Calculated properties

crystal	symmetry	system	method	total energy per atom referenced to zero strain [meV per atom]	uniaxial stress (tension positive) [GPa]
BaSnF₆	R-3m	+1% uniaxial strain along [11-20]	SevenNet-0 (machine-learned potential)	0.239	0.483